DFT results

formula; space group; method; calculated E_gap [eV]
O6 Th2 U1; No. 164; DFT (r2SCAN); 0.51
Ba2Cu2MgS4; Fddd; hybrid DFT (HSE06); 0.05